First-principles data

Tl2MoO4 (space group C2); r²SCAN+U; net magnetic moment μ 0.00 Bohr magnetons per atom
LuAg3Te3 (space group R-3); r²SCAN+rVV10; net magnetic moment μ 0.00 Bohr magnetons per atom